DFT results

Task: estimate the PBEsol on HSE06 geometries result for the point defect Cr_{Hf} in monoclinic hafnium oxide (charge -1, spin 3/2, about C1 symmetry, nucleus: Cr with 6 O at 1.92 to 2.23 Å, part of the defect and with the most spin) (remark: not checked against measurements).
Answer: ⁵³Cr quadrupole coupling constant 4.98 MHz